DFT results

With r²SCAN+rVV10, we obtain for a surface O atom (bonded to H, and to C of the adsorbate; 2.1 Å above the adsorbate-free surface's top heavy atom) beside reacted CO2 (turned into CHO3 (with OH from the slab, on Hf)) on hydroxylated monoclinic HfO2(-111), with 2.3 terminal OH and 2.3 bridging OH per nm² (coverage 0.76 per nm²) (remark: other products may be lower) an interatomic distance between bonded O and H atoms of 0.97 Å and a length of the O-C bond to the adsorbed species of 1.34 Å.
With r²SCAN+rVV10, we obtain for a surface O atom (bonded to H and Si, and to Ga of the adsorbate; donating an H bond to O; 0.2 Å below the adsorbate-free surface's top heavy atom) beside intact adsorbed GaMe3 on (0001)-oriented crystalline SiO2 (α-quartz) with 9.7 geminal surface hydroxyls per nm² (surface concentration Γ = 0.70 nm⁻²) an interatomic distance between bonded O and H atoms of 0.99 Å, an interatomic distance between bonded O and Si atoms of 1.63 Å, a length of the O-Ga bond to the adsorbed species of 2.23 Å and a H···O distance of the donated hydrogen bond of 1.69 Å.
Calculations on a surface O atom (bonded to H and Al, and to Ta of the adsorbate; donating 2 H bonds to O; 0.4 Å above the adsorbate-free surface's top heavy atom) beside intact adsorbed TaF5 on hydroxylated α-Al2O3(0001), with 15.3 bridging OH per nm² (coverage 0.73 per nm²) with r²SCAN+rVV10 (remark: a bond of the surface opens) yield an interatomic distance between bonded O and H atoms of 1.00 Å, an interatomic distance between bonded O and Al atoms of 1.96 Å, a length of the O-Ta bond to the adsorbed species of 2.10 Å and a shortest donated H-bond distance d(H···O) of 1.87 Å.